Calculated properties

G0W0@ωB97X-D3(BJ)//ωB97X-D3(BJ) predicts that gaseous Co(acac)(CO) (name: (acetylacetonato)(carbonyl)cobalt) (remark: not checked against measurements) has a binding energy of occupied level 25 (counted from the highest, with levels of like energy grouped) of 15.9 eV, a binding energy of occupied level 26 (counted from the highest, with levels of like energy grouped) of 16.1 eV, a binding energy of occupied level 27 (counted from the highest, with levels of like energy grouped) of 16.2 eV, a binding energy of occupied level 28 (counted from the highest, with levels of like energy grouped) of 16.4 eV, a binding energy of occupied level 29 (counted from the highest, with levels of like energy grouped) of 17.6 eV and a binding energy of occupied level 30 (counted from the highest, with levels of like energy grouped) of 19.1 eV.

G0W0@ωB97X-D3(BJ)//ωB97X-D3(BJ) predicts that gaseous Pt(CO)2(py) (name: dicarbonyl(pyridine)platinum) (remark: not checked against measurements) has a binding energy of occupied level 25 (counted from the highest, with levels of like energy grouped) of 33.8 eV.

G0W0@ωB97X-D3(BJ)//ωB97X-D3(BJ) predicts that gaseous Ru(MeCp)(dmpd) (name: (2,4-dimethylpentadienyl)(methylcyclopentadienyl)ruthenium) (remark: not checked against measurements) has a binding energy of occupied level 25 (counted from the highest, with levels of like energy grouped) of 22.3 eV, a binding energy of occupied level 26 (counted from the highest, with levels of like energy grouped) of 22.3 eV, a binding energy of occupied level 27 (counted from the highest, with levels of like energy grouped) of 23.8 eV, a binding energy of occupied level 28 (counted from the highest, with levels of like energy grouped) of 24.4 eV, a binding energy of occupied level 29 (counted from the highest, with levels of like energy grouped) of 25.7 eV and a binding energy of occupied level 30 (counted from the highest, with levels of like energy grouped) of 26.8 eV.